Computed values

With HSE06@PBE, we obtain for Sr2Li2CTe(100) surface (No. 31) (8.2 Å thick) a calculated minimum direct energy gap of 0.649 eV.
With revPBE, we obtain for zinc-blende InP(110) surface (8.3 Å thick) a calculated minimum direct energy gap of 1.405 eV. As measured, bulk InP (sphalerite, F-43m) has a band gap of 1.35 eV (at Γ).
Calculations on ordered InP0.6Sb0.4(11-20) surface (No. 160) (6.5 Å thick) with r2SCAN meta-GGA yield a calculated minimum direct energy gap of 0.827 eV.
With HSE06@PBE, we obtain for Al3As2Sb(11-20) surface (No. 156) (4.1 Å thick) a calculated minimum direct energy gap of 2.541 eV.